First-principles data

formula & space group & system & method & bulk modulus [GPa] \\
\hline
Ni1 O6 Pt1 Sr3 & R-3c, No. 167 & - & r2SCAN & 121 \\
LiNbO2 & P63/mmc & - & r2SCAN & 167 \\
Sc6SeS5 & C2/m & - & r2SCAN & 102 \\
PbLa3I3 & I4132 & - & r2SCAN+rVV10 & 31 \\
ordered Hg0.25Cd0.75Se & Pmn21, No. 31 & - & r2SCAN+rVV10 & 54 \\
skutterudite Sn3Ir2S3 & R-3, No. 148 & - & r2SCAN & 114 \\
Ge1 Ni2 Sc6 & Immm, No. 71 & - & r2SCAN & 81 \\
Au1 Pt1 Ti6 & Pm-3, No. 200 & - & r2SCAN & 153 \\
Mn5Ge3 & P63/mcm & - & r2SCAN & 104 \\
half-Heusler lanthanum platinum bismuthide & F-43m, No. 216 & - & PBEsol & 89 \\
Bi2In3GaSe9 & P21/m & no spin & r2SCAN+rVV10 & 29 \\
Bi1 Ni2 Sc5 & I4/mcm, No. 140 & - & r2SCAN & 56 \\
orthorhombic nickel orthoarsenate & - & - & r2SCAN & 154 \\
Cu1 Na2 Sb1 & Cmcm, No. 63 & - & r2SCAN+rVV10 & 29 \\
Ta5Nb2W5 & C2/m & - & r2SCAN & 242 \\
N5 O1 Zr6 & P63/mcm, No. 193 & - & r2SCAN & 240 \\